First-principles data

tetragonal gallium indium phosphide Ga2InP3 (I-4m2); DFT-PBEsol; volume: 21.8 Å³/atom
Sr2N (R-3m); DFT-PBEsol; energy of formation: -0.63 eV/atom